ThCr₂Ge₂ [I4/mmm]
functional: r2SCAN meta-GGA
near-Fermi-level density of states (DOS, window half-width ≈ 0.2 eV): 0.378 states/eV per atom
max. atomic spin moment ms: 3.298 μB

LaBi₂O₄Cl [P4/mmm], biaxially strained by +0.5% in the (001) plane
functional: DFT (PBEsol)
mean atomic volume: 18 A^3/atom

Zn2OSe [P4/nmm]
functional: MS1
mean atomic volume: 15 A^3/atom

SrSiV₂O₈ [P3̄m1]
functional: PET-MAD-S 1.6+D3(BJ) (machine-learned potential)
mean atomic volume: 13 A^3/atom

VMnFeAl [F4̄3m]
functional: MACE-MPA-0 (machine-learned potential)
mean atomic volume: 12 A^3/atom

Na₂TlSbO₄ [I4̄2m]
functional: LAK
calculated direct band gap: 3.142 eV

Ga₂Sb₂NP₃ [P3m1]
functional: HSE06 hybrid DFT
remark: doubtful: it includes the strain energy of another functional's geometry
ΔHf: 0.1 eV per atom

Pd₄InSn₂Sb [Pmm2]
functional: r2SCAN meta-GGA
calculated energy band gap: 0.0 eV

Cd3Zn5Te8 [R3m]
functional: DFT (PBEsol)
ΔHf: -0.4 eV per atom

ZrNi8 [I4/mmm], spins ferromagnetic
functional: DFT-LDA
near-Fermi-level density of states (DOS, window half-width ≈ 0.4 eV): 1.520 states/eV per atom
spin polarisation of the electronic states near the Fermi level: -21.84 %
max. atomic spin moment ms: 0.248 μB

CsGeO₆Br [P312]
functional: DFT (PBEsol)
remark: doubtful: two programs disagree under PBEsol
calculated energy band gap: 1.5 eV

β-beryllium oxide, +3% equibiaxial strain in (100), other strain components zero
functional: r2SCAN meta-GGA
electron effective mass: 0.54 m0